[PBEsol] TiMoGe4 [Cmmm]: electronic density of states near the Fermi level (within about 0.2 eV) = 0.420 states/eV per atom, direction-averaged ωp = 4.586 eV, direction-averaged ρλ = 13.96 10⁻¹⁶ Ω m²
[PBEsol+SOC] Cu3Sr2O5 [No. 65]: electronic density of states near the Fermi level (within about 0.2 eV) = 0.319 states/eV per atom